{"compound": "Zn4Be6Ge3Si7N20", "space_group": "Pm, #6", "method": "an optimally tuned hybrid with spin-orbit coupling", "computed energy gap [eV]": 5.31}
{"compound": "BeCd7SnSi7As12P4", "space_group": "P1, #1", "method": "B3LYP", "computed energy gap [eV]": 1.63}
{"compound": "CaBeC", "space_group": "P4/nmm", "method": "HSEsol", "computed energy gap [eV]": 0.00}
{"compound": "Sr6SnO8", "space_group": "Fm-3m", "method": "HSE06", "computed energy gap [eV]": 3.97}